Calculated properties

With r²SCAN ΔSCF on r²SCAN+rVV10 geometries, we obtain for a C atom (in C8H24N4Ta; bonded to 3 H and N, and to Ti of the surface) of reacted Ta(NMe2)5 (split into C8H24N4Ta (on Si and Ti) and C2H6N (on Ti)) on bare C54-TiSi2(001) (coverage 0.64 per nm²) (remark: its lab check passed, but had no case like this; the thin slab distorts; the surface is metastable, as it has a lower form; other products may be lower) a core-level C 1s binding energy (from the Fermi level, calibrated to one measured line) of 285.96 eV.
With LAK ΔSCF on r²SCAN geometries, we obtain for an O atom (neighbours Zn at 1.84 Å (which has 3 O), Ga at 1.85 Å (4 O), Zn at 1.89 Å (3 O); 2.8 Å from the defect) at an O vacancy (charge +2; the missing O was bonded to 1 In and 3 Zn; nearest metals In at 2.2 Å, Zn at 2.3 Å, Zn at 2.4 Å, Zn at 2.5 Å and Ga at 3.6 Å) in low-density a-InGaZnO4 model with ρ = 5.24 g·cm⁻³ (remark: not checked against measurements; a learned potential made the glass; includes a lasting rearrangement of the glass; without the cell's charged background, about 0.2 eV higher per unit of positive charge) a core-level O 1s binding-energy shift (relative to its element's mean in the defect-free film) of 0.39 eV.